First-principles data

- β-gallium oxide, carbon at an interstitial site, charge +1, spin 1/2, about C1 symmetry, nucleus: Ga with 6 O at 1.92 to 2.07 Å, 2.68 Å from the atom with the most spin: PBEsol on HSE06 geometries (remark: this charge is never the stable one; the isotropic part lacks core polarization) Fermi contact term for ⁶⁹Ga 208 MHz, Ga-69 dipolar hyperfine constant A_dip (A∥ = A_iso + 2A_dip) 6.11 MHz
- α-gallium nitride, gallium-site rhodium, charge +1, spin 1/2, about C1 symmetry, nucleus: Ga with 4 N at 1.93 to 1.97 Å, 3.19 Å from the atom with the most spin: DD-PBE0 on HSE06 geometries (remark: the isotropic part lacks core polarization) Fermi contact term for ⁶⁹Ga -22.0 MHz, Ga-69 dipolar hyperfine constant A_dip (A∥ = A_iso + 2A_dip) -0.92 MHz